{"formula": "Ge7Si3", "sg": "Imm2", "xc": "vdW-DF3-opt2", "remark": "doubtful: it includes the strain energy of another functional's geometry", "E_f [eV per atom]": 0.02}